Within HSE06 (partly with r²SCAN force constants) + T-matrix and Boltzmann transport, K substituting for Ga in monoclinic gallium(III) oxide (defect of charge -2 on the octahedral gallium site, ignoring scattering by free electrons and holes, mean over crystal directions) (remark: the same calculation in r2SCAN missed its lab check on dopants that give free carriers; the defect's scattering is probably a little low) is found to have a defect concentration giving ΔκL/κL,0 = −10% at room temperature of 4.1e+19 cm⁻³ and a defect concentration giving ΔκL/κL,0 = −50% at room temperature of 7.2e+20 cm⁻³. Within r²SCAN ΔSCF, B on C's site next to Mg on Si's site in 4H-SiC [P63mc] (4H polytype, charge -1, on the C site with 4 Si at 1.89 Å and the Si site with 4 C at 1.89 to 1.90 Å, atom: Mg with 3 C at 2.05 to 2.06 Å and 1 B at 2.31 Å, part of the defect) (remark: such values missed their lab check, which had only other elements; the frozen core may make Mg's shifts 10 to 20% too large) is found to have a Mg 2p XPS chemical shift vs. Mg on the Si site (q = -2) of 1.17 eV, a Mg 2p BE shift due to initial-state effects, relative to the Mg-on-Si defect at q = -2 of 1.22 eV and a final-state contribution to the Mg 2p core-level shift relative to Mg on the Si site in charge state -2 of -0.05 eV.